Calculations on a neutral Au vacancy (site 7 of 7) in MnAu14Ge (Amm2) (32-atom cell, from the pure elements) with r2SCAN+rVV10 (remark: doubtful: it includes the strain energy of another functional's geometry) yield a defect formation energy of 0.61 eV. Calculations on Au₂AgCuIn (R3m, #160) with r2SCAN meta-GGA yield a volume of 17.4 Å³/atom. With GGA-PBEsol, we obtain for a (100)-oriented ZrNbN surface (P4/nmm, #129) (9.9 Å film) a surface energy of 2.46 J/m2. With EAM (force field), we obtain for a (001)-oriented Co₃PdNi surface (Cmcm, #63) (4.0 Å film) a surface energy of 1.75 J/m2.